Simulation summary

(010)-oriented Nb2ScO6 surface (#14), 4.8 Å thick / DFT (r2SCAN) / mean distance to the nearest neighbour 1.886 Å / distance between the film's outermost nuclei 4.535 Å / shortest distance between two atoms 1.819 Å